First-principles data

NiRu4 in I4/mmm; MS0; DOS within ~0.2 eV of EF 1.201 states/eV per atom
C10H8BF2N2 in P-1; rVV10; bulk modulus 15 GPa